Computed values

Ga3PAs2 (Imm2), (100)-oriented surface, film thickness 3.9 Å by PBEsol → surface formation energy 0.60 J/m²